At the DFT-PBE level, InAlP2 (P3m1, trigonal) (biaxial ε∥ = -0.5%, (0001) plane) shows a volume of 23 Å³ per atom.